Calculated properties

1. p(2×2)-reconstructed Si(100) slab (initially adsorbate-free, tilted dimers) with HF added at an areal density of 3.4 nm⁻², recoil ejection of SiF from the surface, 1.18 nm² cell, 0 K, one simulation of a 8.667 eV kick along the outward normal to the whole SiF unit, which is anchored by 3 Si-Si bonds and whose Si sits 1.51 Å below the top atom: r²SCAN molecular dynamics increase in potential energy at t = 8.8 fs 0.97 eV, increase in potential energy at t = 19.3 fs 3.01 eV, increase in potential energy at t = 29.8 fs 4.53 eV, increase in potential energy at t = 44.8 fs 5.39 eV, increase in potential energy at t = 61.3 fs 5.66 eV, increase in potential energy at t = 79.3 fs 6.29 eV
2. clean W(100), one impact of a neutral 25 eV He atom, normally incident, aimed 0.46 Å from a top-layer W atom and 1.80 Å from one 1.5 Å deep, substrate temperature 0 K, depths relative to the highest substrate atom, negative above it: r²SCAN molecular dynamics (remark: one trajectory, not a mean) increase in potential energy at t = 13 fs 1.24 eV, increase in potential energy at t = 16.9 fs 0.51 eV, increase in potential energy at t = 20.8 fs 0.24 eV, increase in potential energy at t = 22.7 fs 0.23 eV, increase in potential energy at t = 26.6 fs 0.29 eV, increase in potential energy at t = 72.3 fs 0.95 eV